{"compound": "In4NbMoS4", "space_group": "#187", "method": "vdW-DF3-opt2", "formation energy [eV per atom]": -0.65}
{"compound": "Ca2Ta2O7", "space_group": "#4", "method": "DFT (r2SCAN)", "formation energy [eV per atom]": -3.33}
{"compound": "Ba3PCl3", "space_group": "#221", "method": "r2SCAN+D3", "formation energy [eV per atom]": -2.39}
{"compound": "La3GaO6", "space_group": "Cmc21", "method": "DFT (r2SCAN)", "formation energy [eV per atom]": -3.34}